1. gas-phase dissociation 1-C4F8⁺ → CF2CFCF2CF2 + F⁺, parent molecule: octafluoro-1-butene: ωB97M-V//ωB97X-D3(BJ) (remark: not checked against measurements) dissociation energy at 0 K 12.58 eV